According to r²SCAN+U, beryllium tungstate (P-43m, no. 215) has an atomic volume of 10.4 A^3/atom.

According to r²SCANh, AcAuO2 (R-3m) has an atomic volume of 21.1 A^3/atom.